Calculated properties

r2SCAN predicts that N3≡Ga• + NH₂ near the polar-face SiO₂/Al₀.₂₅Ga₀.₇₅N interface (depth 0.6 Å in Al₀.₂₅Ga₀.₇₅N from interface 1 between metal-polar (0001) Al₀.₂₅Ga₀.₇₅N and SiO₂) (remark: one site in one model; the site was built around H, so may be tight; a lower structure may be missing; its depth differs with its charge; not checked against measurements) has a binding energy (positive if bound) relative to a free NH2 radical (charge +1 before and after) of 1.41 eV.

r2SCAN predicts that a Si dangling bond (backed by two C and one N) with added NH2 near the interface of nitrided SiO2 on 4H-SiC(11-20) (interface 1, 0.7 Å inside the 4H-SiC) (remark: one site in one model; the site was built around H, so may be tight; a lower structure may be missing; its depth differs with its charge; not checked against measurements) has a binding energy (positive if bound) relative to a free NH2 radical (charge 0 before and after) of 4.54 eV, a binding energy (positive if bound) relative to a free NH2 radical (Fermi level at the VBM of 4H-SiC) of 3.63 eV, a binding energy (positive if bound) relative to a free NH2 radical (Fermi level at mid-gap of 4H-SiC) of 4.54 eV and a binding energy (positive if bound) relative to a free NH2 radical (Fermi level at the CBM of 4H-SiC) of 4.30 eV.